DFT results

According to PBEsol, monoclinic MoCrC$_{2}$Se$_{2}$ (space group P2/m, no. 10) has a volume per atom of 14.2 Å^3/atom.
At the PET-OMAD-S (machine-learned potential) level, rock-salt TaC (space group Fm-3m) (-2.4% biaxial strain in the (001) plane, other dimensions held) shows a strain energy E$_{s}$ of 33.70 meV per atom and a mean in-plane normal stress in the tension-positive convention of -21.86 GPa.
According to MACE-MPA-0 (machine-learned potential), monoclinic In$_{3}$AlGaSb$_{5}$ (space group Cm, no. 8) has a ΔH$_{f}$ of -0.13 eV per atom.
At the PBEsol level, orthorhombic RuWO$_{5}$ (space group Amm2, no. 38) shows a density of states at the Fermi energy of 0.238 states/eV per atom, a G$_{H}$ of 93.48 GPa and a Hill-averaged Young's modulus of 245.5 GPa.
At the PBEsol level, orthorhombic WTiO$_{4}$ (space group Cmmm, no. 65) (+1% uniaxial strain along [001]) shows a maximum first-shell bond length around titanium of 1.995 Å and an avg. transverse strain ε$_{T}$ of -0.301 %.
According to PBEsol+D3(BJ), layered α-lithium aluminate (-0.75% biaxial strain in the (0001) plane) (remark: doubtful) has a direction-averaged hole mass m$_{h}$ (harmonic mean) of 1.661 m_0.
At the PET-OMat-S (machine-learned potential) level, hexagonal Zr$_{4}$InAlC$_{2}$ (space group P$\bar{6}$m2, no. 187) shows a C44 of 70.21 GPa.
According to PBE+D3, trigonal cadmium chloride (space group P$\bar{3}$m1, no. 164) (remark: doubtful: it includes the strain energy of another functional's geometry) has a ΔH$_{f}$ of -1.18 eV per atom. Experiment gives CdCl2 (R-3m) a formation enthalpy of -391.5 kJ/mol, or -1.353 eV/atom (298 K).
According to r2SCAN+rVV10, SbNiS3 (space group C2/m) (at 4.5 GPa) has a DOS near E$_{F}$ (about ±0.2 eV) of 0.398 states/eV per atom.
At the PBE level, monoclinic GeZr$_{2}$O$_{6}$ (space group C2, no. 5) shows a ΔH$_{f}$ of -2.69 eV per atom.
At the PBEsol level, cubic nickel oxide (space group Fm$\bar{3}$m, no. 225) (+1.6% biaxial strain in the (110) plane) (remark: not the ground state) shows a net magnetic moment μ of 0.82 μB per atom.
At the LDA level, rhombohedral BiAlO$_{3}$ (space group R3m, no. 160) (+2.4% biaxial strain in the (0001) plane) shows a volume per atom of 11.1 Å^3/atom.